Computed values

When a germanium substitutional on yttrium in cubic Y2O3 (Ia-3) (charge 0, spin 1/2, on the Y site with 6 O at a mean 2.28 Å, about C3 symmetry, nucleus: O with 3 Y at 2.17 to 2.23 Å, 2.62 Å from the atom with the most spin, mean of 3 alike) is calculated with PBEsol on HSE06 geometries (remark: this charge is never the stable one), the isotropic ¹⁷O hyperfine coupling a is -32.2 MHz, the axial ¹⁷O hyperfine coupling b (A∥ = a + 2b) is -8.23 MHz, the quadrupole coupling eQVzz/h of ¹⁷O is -1.99 MHz and the net spin on the atom (in its Voronoi cell) is 0.068 electrons. We ran DD-PBE0 on HSE06 geometries on a germanium substitutional on zirconium paired with a tantalum substitutional on zirconium in m-ZrO2 (charge 0, spin 1/2, about C1 symmetry, nucleus: O with 1 Ta at 2.07 Å and 2 Zr at 2.12 to 2.20 Å, 2.61 Å from the atom with the most spin) (remark: this charge is never the stable one) and found that its isotropic ¹⁷O hyperfine coupling a is -48.6 MHz, its axial ¹⁷O hyperfine coupling b (A∥ = a + 2b) is -7.44 MHz, its quadrupole coupling eQVzz/h of ¹⁷O is -1.36 MHz and its net spin on the atom (in its Voronoi cell) is 0.061 electrons. When Ba on Hf's site next to N on O's site in monoclinic HfO2 (P21/c) (charge +2, spin 1/2, on the O site with 3 Hf at a mean 2.08 Å, about C1 symmetry, nucleus: O with 3 Hf at 2.06 to 2.10 Å, 2.53 Å from the atom with the most spin) is calculated with PBEsol on HSE06 geometries, the isotropic ¹⁷O hyperfine coupling a is -5.20 MHz, the axial ¹⁷O hyperfine coupling b (A∥ = a + 2b) is -5.04 MHz, the quadrupole coupling eQVzz/h of ¹⁷O is -0.89 MHz and the net spin on the atom (in its Voronoi cell) is 0.031 electrons. When B on Si's site next to Si on Hf's site in HfSiO4 (I41/amd) (charge -2, spin 1/2, about Cs symmetry, nucleus: O with 1 Si at 1.60 Å and 1 Hf at 2.17 Å, 2.28 Å from the atom with the most spin) is calculated with HSE06, the isotropic ¹⁷O hyperfine coupling a is -115 MHz, the axial ¹⁷O hyperfine coupling b (A∥ = a + 2b) is -8.24 MHz, the quadrupole coupling eQVzz/h of ¹⁷O is 2.90 MHz, the field-gradient asymmetry η is 0.43, the net spin on the atom (in its Voronoi cell) is 0.070 electrons and the net s spin on the atom (in its PAW sphere) is 0.013 electrons. We ran HSE06 on a magnesium substitutional on gallium paired with a zinc substitutional on gallium in β-Ga2O3 (charge -1, spin 1/2, on the Ga site with 4 O at a mean 1.84 Å and the Ga site with 6 O at a mean 2.00 Å, about C1 symmetry, nucleus: O with 1 Ga at 1.88 Å, 1 Zn at 1.99 Å and 1 Mg at 2.07 Å, with the most spin) and found that its isotropic ¹⁷O hyperfine coupling a is -58.8 MHz, its axial ¹⁷O hyperfine coupling b (A∥ = a + 2b) is -123 MHz, its quadrupole coupling eQVzz/h of ¹⁷O is -12.3 MHz, its field-gradient asymmetry η is 0.29, its net spin on the atom (in its Voronoi cell) is 0.807 electrons and its net s spin on the atom (in its PAW sphere) is 0.013 electrons. When a vanadium substitutional on titanium in rutile TiO2 (P4_2/mnm) (charge -1, spin 1, about D2h symmetry, nucleus: O with 2 Ti at 1.91 to 1.93 Å and 1 V at 2.00 Å, 2.0 Å from the atom with the most spin, mean of 2 alike) is calculated with PBEsol on HSE06 geometries, the isotropic ¹⁷O hyperfine coupling a is 3.01 MHz, the axial ¹⁷O hyperfine coupling b (A∥ = a + 2b) is 1.19 MHz, the quadrupole coupling eQVzz/h of ¹⁷O is -1.48 MHz and the net spin on the atom (in its Voronoi cell) is 0.003 electrons. We ran PBEsol on HSE06 geometries on Ga on Si's site next to interstitial Li in alpha-quartz SiO2 (P3221) (charge -1, spin 1/2, about C1 symmetry, nucleus: O with 1 Si at 1.57 Å and 1 Ga at 1.88 Å, 1.88 Å from the atom with the most spin) (remark: this charge is never the stable one) and found that its isotropic ¹⁷O hyperfine coupling a is -110 MHz, its axial ¹⁷O hyperfine coupling b (A∥ = a + 2b) is -17.6 MHz and its net spin on the atom (in its Voronoi cell) is 0.123 electrons. When Fe on La's site in hexagonal La2O3 (P-3m1) (charge +1, spin 3, about Cs symmetry, nucleus: O with 1 Fe at 1.90 Å and 3 La at 2.49 to 2.67 Å, 1.9 Å from the atom with the most spin, mean of 2 alike) is calculated with DD-PBE0 on HSE06 geometries, the isotropic ¹⁷O hyperfine coupling a is -8.72 MHz, the axial ¹⁷O hyperfine coupling b (A∥ = a + 2b) is 1.11 MHz and the net spin on the atom (in its Voronoi cell) is 0.234 electrons. When an yttrium substitutional on zirconium in ordered Hf0.5Zr0.5O2 (Pc) (polar orthorhombic phase, Hf and Zr in alternate (001) planes, charge +1, spin 1, about C1 symmetry, nucleus: O with 2 Hf at 2.11 to 2.15 Å, 1 O at 2.34 Å and 1 Y at 2.39 Å, 2.95 Å from the atom with the most spin) is calculated with r2SCAN on HSE06 geometries (remark: a lower, rearranged state exists; in a test radical the isotropic part was over 25% off the all-electron value), the isotropic ¹⁷O hyperfine coupling a is -39.1 MHz and the axial ¹⁷O hyperfine coupling b (A∥ = a + 2b) is -42.9 MHz. We ran DD-PBE0 on HSE06 geometries on a magnesium substitutional on aluminum paired with an aluminum monovacancy in theta-Al2O3 (charge -1, spin 3/2, on the Al site with 4 O at a mean 1.77 Å and the Al site with 6 O at a mean 1.93 Å, about Cs symmetry, nucleus: O with 3 Al at 1.92 to 1.94 Å, 1 Mg at 2.13 Å and 1 O at 2.17 Å, 3.4 Å from the atom with the most spin) (remark: the ground state is unsure) and found that its isotropic ¹⁷O hyperfine coupling a is -14.1 MHz, its axial ¹⁷O hyperfine coupling b (A∥ = a + 2b) is -24.9 MHz, its quadrupole coupling eQVzz/h of ¹⁷O is -6.55 MHz and its net spin on the atom (in its Voronoi cell) is 0.442 electrons. We ran r2SCAN on HSE06 geometries on a vanadium substitutional on magnesium in rock salt MgO (charge +1, spin 1, about D4h symmetry, nucleus: O with 1 V at 2.08 Å and 5 Mg at 2.11 to 2.14 Å, 2.08 Å from the atom with the most spin, mean of 2 alike) (remark: in a test radical the isotropic part was over 25% off the all-electron value) and found that its isotropic ¹⁷O hyperfine coupling a is -2.26 MHz and its axial ¹⁷O hyperfine coupling b (A∥ = a + 2b) is 1.40 MHz. When a tungsten substitutional on tin in rutile SnO2 (P4_2/mnm) (charge +1, spin 1/2, about D2h symmetry, nucleus: O with 3 Sn at 2.06 Å, 3.61 Å from the atom with the most spin, mean of 4 alike) is calculated with HSE06 (remark: sensitive to the k-mesh), the isotropic ¹⁷O hyperfine coupling a is -1.09 MHz, the axial ¹⁷O hyperfine coupling b (A∥ = a + 2b) is 0.23 MHz, the quadrupole coupling eQVzz/h of ¹⁷O is 6.72 MHz, the field-gradient asymmetry η is 0.07 and the net spin on the atom (in its Voronoi cell) is 0.001 electrons.